Simulation summary

Q: What does r2SCAN ΔSCF on r2SCAN+rVV10 geometries give for a surface Hf atom (bonded to 6 O, and to O of the adsorbate; 1.1 Å below the adsorbate-free surface's top heavy atom) beside adsorbed atomic O on hydroxylated m-HfO2(001) slab with 7.6 bridge-bonded OH per nm² of surface (adsorbate coverage of 0.95 per nm²) (remark: its lab check passed, but had no case like this; less sure for a transition metal in a compound)?
A: The ΔBE(Hf 4f7/2) vs. the substrate peak is 0.12 eV, the Hf 4f7/2 BE shift from the substrate line (initial-state part only) is -0.16 eV and the Hf 4f7/2 final-state shift vs. the substrate line is 0.28 eV.